compound & case & functional & remark & result \\
\hline
polar orthorhombic (Pca21) ZrO2 with Ge on 6.25% of the cation sites & (111) film at 0% biaxial strain, one quasi-random Zr30Ge2O64 cell, single domain, axis 1 the long one and 3 along the polarization as counted from fluorite & r2SCAN+rVV10 & - & clamped-ion e33 0.59 C/m²; e33, ionic part -2.58 C/m²; clamped-ion elastic stiffness constant c33 435 GPa \\
wurtzite GaN alloyed with Zn and Sn at 4.17% and 4.17% of the cation sites, respectively & single-domain, fully relaxed Ga₄₄Zn₂Sn₂N₄₈ supercell, one special quasi-random structure & r2SCAN+rVV10 & - & clamped-ion e33 -0.86 C/m²; e33, ionic part 1.69 C/m²; clamped-ion elastic stiffness constant c33 455 GPa \\
Y-doped wurtzite Ga₀.₇₅Sc₀.₂₅N with Y on 12.5% of cation sites & single-domain, fully relaxed Ga₃₀Sc₁₂Y₆N₄₈ supercell, one special quasi-random structure & r2SCAN+rVV10 & - & clamped-ion e33 -0.81 C/m²; e33, ionic part 3.04 C/m²; clamped-ion elastic stiffness constant c33 339 GPa \\
polar orthorhombic ZrO₂ (Pca2₁) with N on 3.12% of anion sites, charge-compensated by vacancies on 1.56% of O sites & single-domain (111)-oriented film, 0% biaxial strain, Zr₃₂O₆₁N₂ supercell, axis 1 along the long axis, axis 3 along the polarization referenced to fluorite & r2SCAN+rVV10 & - & clamped-ion e33 0.62 C/m²; e33, ionic part -1.92 C/m²; clamped-ion elastic stiffness constant c33 426 GPa \\
wurtzite Al₀.₆₇Sc₀.₃₃N alloyed with Mg and Hf at 8.33% and 8.33% of the cation sites, respectively & single-domain, fully relaxed Al₂₄Sc₁₆Hf₄Mg₄N₄₈ supercell, one special quasi-random structure & r2SCAN+rVV10 & - & clamped-ion e33 -0.41 C/m²; e33, ionic part 3.86 C/m²; clamped-ion elastic stiffness constant c33 332 GPa \\
Pca2₁ ZrO₂ with 3.12% Mg on cation sites, compensated by vacancies on 1.56% of O sites & (111)-oriented film, ε = 0% (biaxial), one Zr₃₁MgO₆₃ special quasirandom structure, monodomain, x1 along the long cell axis, x3 along P referenced to fluorite & r2SCAN+rVV10 & - & clamped-ion e33 0.62 C/m²; e33, ionic part -2.11 C/m²; clamped-ion elastic stiffness constant c33 417 GPa \\
Pca2₁ Hf₀.₅Zr₀.₅O₂ with 6.25% Gd on cation sites, compensated by vacancies on 1.56% of O sites & (001)-oriented film, ε = 0% (biaxial), one Hf₁₅Zr₁₅Gd₂O₆₃ special quasirandom structure, monodomain, x1 along the long cell axis, x3 along P referenced to fluorite & r2SCAN+rVV10 & - & clamped-ion e33 0.60 C/m²; e33, ionic part -2.11 C/m²; clamped-ion elastic stiffness constant c33 428 GPa \\
wurtzite ZnO alloyed with Li and In at 8.33% and 8.33% of the cation sites, respectively & single-domain, fully relaxed Zn₄₀Li₄In₄O₄₈ supercell, one special quasi-random structure & r2SCAN+rVV10 & - & clamped-ion e33 -0.57 C/m²; e33, ionic part 1.96 C/m²; clamped-ion elastic stiffness constant c33 291 GPa \\
Pca2₁ Hf₀.₅Zr₀.₅O₂ with 6.25% Sc on cation sites, compensated by vacancies on 1.56% of O sites & (001)-oriented film, ε = -3% (biaxial), one Hf₁₅Zr₁₅Sc₂O₆₃ special quasirandom structure, monodomain, x1 along the long cell axis, x3 along P referenced to fluorite & r2SCAN+rVV10 & functionals disagree widely & clamped-ion e33 0.67 C/m²; e33, ionic part -1.01 C/m² \\
polar orthorhombic (Pca21) ZrO₂ with Y on 6.25% of the cation sites and Nb on 6.25% of the cation sites & (001)-oriented film, ε = 0% (biaxial), one Zr₂₈Y₂Nb₂O₆₄ special quasirandom structure, monodomain, x1 along the long cell axis, x3 along P referenced to fluorite & r2SCAN+rVV10 & - & clamped-ion e33 0.66 C/m²; e33, ionic part -2.40 C/m²; clamped-ion elastic stiffness constant c33 421 GPa \\
Ga-doped wurtzite Al₀.₇₅Sc₀.₂₅N with Ga on 16.7% of cation sites & (0001) film, -2% biaxial strain, one Al₂₈Sc₁₂Ga₈N₄₈ SQS, single-domain & r2SCAN+rVV10 & - & clamped-ion e33 -0.72 C/m²; e33, ionic part 2.18 C/m²; clamped-ion elastic stiffness constant c33 423 GPa \\
La-doped, O-deficient Pca2_1 HfO₂ with La on 6.25% of cation sites and O vacancies on 1.56% (charge-compensating) plus 1.56% (uncompensated) of the O sites & no applied stress, random alloy modelled by one Hf₃₀La₂O₆₂ SQS, single-domain, axis convention: 1 the longest axis, 3 parallel to P on the fluorite-referenced branch & r2SCAN+rVV10 & - & clamped-ion e33 0.55 C/m²; e33, ionic part -2.08 C/m²; clamped-ion elastic stiffness constant c33 430 GPa \\